Crystal, Symmetry, Theory, Effective mass of electrons [mₑ]
PbSc₂HfO₆, R3, r²SCAN, 1.09